Computed values

We ran SevenNet-0 (machine-learned potential) on Ag3HfF7 in Cm (+1.2% uniaxial strain along [100]) and found that its V/N is 16 Å³/atom.
When PdOF$_{3}$ in C2/m, #12 is calculated with DFT (LDA), the electronic density of states near the Fermi level (within about 0.2 eV) is 0.872 states/eV per atom.
When C$_{20}$H$_{20}$F$_{6}$O$_{4}$PS$_{12}$ in P-1, #2 (under an applied pressure of 1.5 GPa) is calculated with rVV10, the lowest Γ-point phonon frequency excluding acoustic modes (imaginary reported as negative) is 39.39 cm-1.
When Fe$_{5}$Pt$_{3}$ in P4/mmm, #123 is calculated with DFT-r2SCAN (remark: doubtful: it includes the strain energy of another functional's geometry), the enthalpy of formation is -0.2 eV atom⁻¹.
When CsAgBr2I in I4/mmm is calculated with DFT-PBEsol, the V/N is 33 Å³/atom.
When MnS in R-3m is calculated with DFT (LDA), the average electron effective mass is 0.73 m_e.
When Mn$_{2}$Au$_{3}$ in I4/mmm, #139 is calculated with MACE-MPA-0 (machine-learned potential), the V/N is 17 Å³/atom.
We ran DFT-r2SCAN on YCoC in P4$_{2}$/mmc, #131 and found that its polycrystalline shear wave velocity is 3.378 km s⁻¹ and its θ$_{D}$^el is 452.1 K.